Computed values

RuRh$_{8}$, (100) thin film, slab thickness ca. 8 Å, Miller indices {110} in the underlying cubic lattice, Co substitution at the outermost Rh positions; HSE06; spin polarization near E$_{F}$: -18.94 %; maximum spin magnetic moment on a single atom: 2.482 μ_B
SnSi$_{2}$ (#10), point defect Si$_\text{Sn}^{×}$ (next to 2 Si and 2 Sn), 24-atom simulation cell, Sn-rich chemical potentials; r2SCAN; defect formation energy: -0.4 eV
SrTiIr (#129), point defect Mo$_\text{Ti}$, sublattice concentration 1/8; r2SCAN; lattice parameter a: 4.350 Å; c-axis lattice parameter: 7.953 Å; mean dopant-site bond length (CN = 4): 2.494 Å; relative variation of the volume per atom: -2.591 %
tetragonal Sr₂CoMoO₆; r2SCAN; mean atomic volume: 12 Å³/atom
Co3Al4 (C2/m); PBEsol; mean atomic volume: 13 Å³/atom
Na2AcYSe4 (P2/m), neutral Ac vacancy, 32-atom cell, from the pure elements; MACE-MPA-0 (machine-learned potential); defect formation energy: 7.2 eV
NbS$_{2}$Br$_{2}$ (#12), 2D slab, 3-layer-thick film; rVV10; calculated minimum direct band gap: 1.353 eV
Y$_{3}$CuAl$_{3}$Si$_{2}$ (#189); PBEsol; C33: 176.9 GPa; C44: 91.39 GPa; Poisson's ratio (Voigt–Reuss–Hill average): 0.224; longitudinal sound velocity v$_{l}$ (polycrystalline): 6.256 km s⁻¹; polycrystalline shear wave velocity: 3.731 km s⁻¹; Debye temperature Θ$_{D}$ from the average sound velocity: 463.3 K